DFT results

monoclinic HfO2 in P21/c, Si on Hf's site next to interstitial O
functional: r2SCAN meta-GGA
pairing energy (positive = bound) for Si(Hf)⁰ + O(i)⁺ -> (Si(Hf)-O(i))⁺: 1.07 eV
pairing energy (positive = bound) for Si(Hf)⁰ + O(i)⁰ -> (Si(Hf)-O(i))⁰: 0.86 eV
pairing energy (positive = bound) for Si(Hf)⁰ + O(i)²⁻ -> (Si(Hf)-O(i))²⁻: 0.98 eV